- penetration of atomic hydrogen into the silicon-terminated (111) surface of NiSi2, initial state: most stable subsurface site down to 2.58 Å, final state: most stable site 2.58–5.16 Å deep, moving atom: the most weakly adsorbed of 5 H per cell (9.8 nm⁻²), others remain adsorbed: r2SCAN+rVV10 on rescaled rev-vdW-DF2 geometries (remark: not checked against measurements) overall activation barrier E_a (not ZPE-corrected) 0.56 eV
- aqueous cleavage of the Si-N bond of SiF2-NH in the ring SiF2NH(SiH2NH)2 (a cluster model of silicon nitride) by water, associative pathway in pure water, 3 extra explicit H2O: ωB97M-V/C-PCM//B3LYP-D4 (remark: this method missed its lab check; ωB97M-V's Si-N barriers are far below those from measured etch rates) Gibbs free energy barrier at 25 °C (largest rise from the reactants or any preceding minimum) 64.3 kJ mol⁻¹, log10 of the Eyring rate constant per bond (s⁻¹) in pure water at 25 °C 1.5
- amorphous SiO2 with a surface Si-CH3 density of 4.1 nm⁻², F atom (bonded to Si of the surface) of reacted BF3 (split into CH3BF2 (with CH3 from the slab, with no bond to the surface) and F (on Si)), θ = 0.69 nm⁻²: HSE06 ΔSCF on r2SCAN+rVV10 geometries (remark: not checked against measurements; one small patch, and a learned potential made the glass; other products may be lower) F 1s core-level shift with respect to B-bound F in gaseous BF3 -3.20 eV
- amorphous mixed oxide of indium, gallium and zinc in the atomic proportions 1:3:6, Zn atom (bonded to 4 O at 1.91 to 2.11 Å), no defects, quench #2: r2SCAN with semicore states (remark: such values missed their lab check; a learned potential made the glass; the sign means little, as η is near 1) QCC C_Q for Zn-67 -19.4 MHz
- substitution step from [Zr(OH)4(H2O)2] + C3H6O3 to [Zr(C3H4O3)(OH)2(H2O)3] + H2O in water, ligand, in any protonation state: L-lactate: LC-ωPBE-D3(BJ)/SMD//B3LYP-D4 with no outer waters (remark: not checked against measurements, and ωB97M-V/SMD's mean absolute error on binding constants is 8.1 log units) base-10 logarithm of the equilibrium constant at 25 °C 5.4
- c-Si, substitutional Be impurity (BeSi), net magnetization 0 μB (q = 0), 1 μB (q = -1): HISS (remark: the spin is unsure; a lower electronic state was found; from an extrapolated curve; such barriers missed their lab check, and real ones can be far lower) ΔE_b for hole capture, q = -1 (classical, from potential energy curves along the configuration coordinate) 0.00 eV
- gas-phase reaction Ru(tmm)(CO)2 + Si(OOH)(OSiH3)3 → RuH(OOSi(OSiH3)3)(tmm)(CO)2, second reactant: a molecular model of a hydroperoxide; surface modeled: silica; tmm: trimethylenemethane: ωB97M-V//ωB97X-D3(BJ) κ_Eckart (highest TS, 100 °C) 1.9, κ_Eckart (highest TS, 200 °C) 1.5, κ_Eckart (highest TS, 300 °C) 1.3, κ_Eckart (highest TS, 400 °C) 1.2
- F on O's site in amorphous In-Ga-Zn oxide (In:Ga:Zn = 2:1:1), at an O site originally bonded to Zn at 1.98 Å, In at 2.07 Å, In at 2.15 Å, In at 2.28 Å: HSE06 (remark: a learned potential made the glass; not checked against measurements; one site in one model) (+1/-1) charge transition level below the CBM -0.51 eV
- second transition state in the aqueous cleavage of the Sn-O bond of Sn(OH)3-OSi(OH)3 (a cluster model of a silicate of Sn) by HCl, 3 further explicit waters, etchant at 1 mol/L, its parts already together, a path on which the metal first binds the new group; at this point: 2 H transfers: B3LYP-D4/C-PCM Sn–O distance to the leaving group 2.171 Å, imaginary frequency magnitude 567 cm-1
- amorphous InGaZnO4 of low density (5.24 g/cm³), O atom (bonded to 2 In and 1 Ga; to 3 In and 1 Ga without the defect; 3.06 Å from the defect) at an O vacancy (charge 0; the missing O was bonded to 2 In and 1 Ga; nearest metals In at 1.7 Å, In at 1.8 Å, Ga at 2.2 Å, Ga at 2.9 Å and In at 3.4 Å): HSE06 on r2SCAN geometries (remark: such values missed their lab check; a learned potential made the glass) ¹⁷O NMR quadrupolar coupling parameter C_Q 5.26 MHz
- aqueous equilibrium [Ce(H2PO4)(H2O)7]²⁺ + H2O ⇌ [Ce(HPO4)(H2O)8]⁺ + H⁺, ligand, in any protonation state: phosphate: ωB97M-V/SMD//B3LYP-D4 with no outer waters and a literature proton hydration energy (remark: this method missed its lab check; the method's mean absolute error on like measurements is 4.1 log units) pKa value at 25 °C 2.0, standard molar Gibbs energy of reaction at 25 °C 11.2 kJ mol⁻¹
- tetragonal TiAl3 (I4/mmm), O interstitial (O_i), another low-energy site, O with 3 Al and 1 Ti neighbors, 1.61 Å from the nearest ideal Al lattice position: r²SCAN (remark: not checked against measurements) ZPE-uncorrected site energy measured from the r2SCAN-preferred oxygen site (coordination of 3 Al and 2 Ti) 0.10 eV
- Ru(0001) with one fcc-bound H atom per top-layer Ru atom, N atom (in C10H31N5Ta, which has no bond to the surface; bonded to H, 2 C and Ta) of reacted Ta(NMe2)5 (turned into C10H31N5Ta (with H from the slab, with no bond to the surface)), θ = 0.99 nm⁻²: RPBE ΔSCF on r2SCAN+rVV10 geometries (remark: not checked against measurements; other products may be lower; the hole is probably overscreened in this small cell; a charge-transfer final state, so the main line may lie higher) N 1s binding energy shift relative to the average over inequivalent N atoms bonded to 2 C and Ta in gas-phase Ta(NMe2)5, with the work function of the adsorbate-free surface added 2.81 eV
- sulfur vacancy in free-standing single-layer GaS: rev-vdW-DF2 (remark: not checked against measurements) E_f (q = 0) vs. α-S 2.63 eV, neutral defect formation energy (Ga-rich) 1.35 eV, neutral defect formation energy (S-rich) 2.63 eV
- an adlayer of HCOO on Mo(111), 1.2 nm² cell: rev-vdW-DF2 work function Φ at 5.8 nm⁻² 3.04 eV, average net Bader charge on each adsorbate at 5.8 nm^-2 -0.73 e, work function Φ at 7.5 nm⁻² 3.79 eV, average net Bader charge on each adsorbate at 7.5 nm^-2 -0.69 e, work function Φ at 8.3 nm⁻² 3.98 eV, average net Bader charge on each adsorbate at 8.3 nm^-2 -0.75 e
- gas-phase reaction Pb(NEt2)4 → Pb(NHEt)(NEt2)3 + C2H4: PBE0-D3(BJ) (remark: not checked against measurements) ΔH_298K for the reaction 90.0 kJ mol⁻¹, reaction entropy at 298 K and 1 bar 178 J/(mol K)
- the reaction SiHOC(CH3)(CHC(CH3)(O))* → SiOC(CH3)(CHC(CH3)(O))* + H* on MnP-type RhSi(011): non-spin-polarized r2SCAN+rVV10//rev-vdW-DF2 (remark: the same calculation in rev-vdW-DF2 missed its lab check; these minima needn't be the lowest) forward reaction barrier relative to the local minimum directly before the TS 0.145 eV, E_TS − E(local minimum just after the TS) 0.018 eV
- the reaction H2* → 2 H* on Ni/Si-terminated NiSi(111) precovered with 10.4 Si per nm², 1.16 nm² cell: rev-vdW-DF2 TS bond distance of the cleaving H–H bond 0.85 Å, magnitude of the TS imaginary frequency with the slab atoms held fixed 144 cm-1, net charge on the adsorbate at the saddle point (Bader partitioning) -0.13 e, zero-point energy contribution to the forward activation barrier 0.01 eV
- bare NiAl(110), Cl atom (bonded to Mo, and to Al of the surface; Cl-Mo 2.68 Å, Cl-surface Al 2.25 Å) of intact adsorbed MoOCl4, coverage 1.08 per nm²: RPBE ΔSCF on r2SCAN+rVV10 geometries (remark: not checked against measurements; may be in another magnetic state; at best metastable, as a reacted form is lower) Cl 2p3/2 binding energy plus the adsorbate-free surface's work function minus the 2p3/2 binding energy of Cl bonded to Mo in gaseous MoOCl4 -2.73 eV
- clean platinum (111) surface, HfCl4 adsorbed on a full inhibitor layer of acetic acid (bound by AcOH → C2H3O2* + ½ H2; 7.2 per nm²), 1.67 nm² surface unit cell: r2SCAN+rVV10 smallest separation between an Hf atom of the molecule and an C atom of an inhibitor 3.86 Å, height of the precursor Hf atom above the topmost heavy atom of the undisturbed layer 3.8 Å, Q_Bader(adsorbate) 0.00 e
- hydroxyl-covered (0001) face of alpha-Al2O3 bearing 15.3 bridged OH groups per square nanometre, C atom (in C4H12NSi; bonded to 3 H and C; one of 3 alike) of the adsorbed product of the step O-H* + SiH2(NHtBu)2 → O-SiH2(NHtBu)* + tBuNH2, θ = 0.73 nm⁻²: HSE06 ΔSCF on r2SCAN+rVV10 geometries (remark: not checked against measurements; the product may have lower forms) core-level C 1s binding-energy shift (relative to C bonded to 3 H and C in gaseous SiH2(NHtBu)2) -0.69 eV
- Y-Ta co-doped m-HfO2 (P21/c), 12.5 cat% Y and 12.5 cat% Ta, fully relaxed Hf24Y4Ta4O64 supercell, one special quasi-random structure: r²SCAN (remark: not checked against measurements) average high-frequency dielectric constant ε_∞ 4.60
- (Zn, Ge)-codoped w-GaN with Zn on 8.33% and Ge on 8.33% of cation sites, fully relaxed Ga40Zn4Ge4N48 supercell, one special quasi-random structure: GGA-PBEsol (remark: the same calculation in r2SCAN+rVV10 missed its lab check) electronic dielectric constant in the basal plane 6.03, electronic dielectric constant along [0001] 6.26
- Ru(Me-amd)(CO) adsorbed on Ru/Si-terminated CsCl-type RuSi(110), Me-amd: N,N'-dimethylacetamidinate: optB88-vdW//rev-vdW-DF2 (remark: the same calculation in rev-vdW-DF2 missed its lab check) formation energy relative to Ru(s), CH4(g), NH3(g), H2O(g) and H2(g) 4.80 eV
- gas-phase ion-pair formation e⁻ + SiBr(OMe)2 → Si(OMe)2⁺ + Br⁻ + e⁻: B2GP-PLYP-D3(BJ)//ωB97X-D3(BJ) (remark: not checked against measurements) E_th (thermochemical, 0 K) 7.25 eV
- IrAl (Pm-3m), Ir on Al's site paired with one Al vacancy: GGA-PBEsol (remark: the same calculation in r2SCAN missed its lab check on diffusion in compounds) migration barrier 1.76 eV
- sigma-5 (310)[001] symmetric tilt grain boundary in fcc Rh with Ti impurity, replacing the most tightly squeezed rhodium atom, one solute atom for every 0.91 nm²: r²SCAN (remark: this method missed its lab check) solute binding energy relative to a substitutional site in bulk Rh, negative if bound -0.18 eV
- CHC* dissociation into CH* and C* on the Co/Si-terminated CoSi(100) surface: harmonic transition-state theory on r2SCAN+rVV10//rev-vdW-DF2 (remark: the same calculation in rev-vdW-DF2 missed its lab check on barriers; the surface itself rearranges; the slab's lower magnetic state isn't used) log10 k_b (s⁻¹ per site, unit coverages) at 300 °C 4.9
- rutile GeO2, defect pair of a H interstitial and a Ge monovacancy (H_i–V_Ge), charge -3, atom: O with 2 Ge at 1.76 Å, 2.0 Å from the defect: HSE06 ΔSCF on r2SCAN geometries (remark: such values missed their lab check) O 1s core-level binding energy shift from the defect-free crystal -2.64 eV
- substoichiometric polar Pca2_1 HfO2 with uncompensated oxygen vacancies occupying 1.56% of the O sublattice, (001) film at -2% biaxial strain, Hf32O63 cell, uniform polarization reversal with oxygen crossing the cation planes, through Pbcm: HSE06 on r2SCAN+rVV10 geometries computed bandgap (at the transition state) 3.2 eV
- the gas-phase dissociation BH2(PH3) → BH2 + PH3: r2SCAN-D4//ωB97X-D3(BJ) (remark: not checked against measurements) D_0 1.71 eV
- O vacancy in the vicinity of the a-InGaZnO4/a-Al2O3 interface, layer: amorphous InGaZnO4, distance from interface 2: 1.6 Å, bonded atoms: 2 In + 2 Zn, Fermi level: VBM of a-InGaZnO4, reference: O2 molecules: HISS (remark: one site in one model; includes a wider rearrangement of the stack; not checked against measurements) formation energy of the defect with charge q = +1 1.19 eV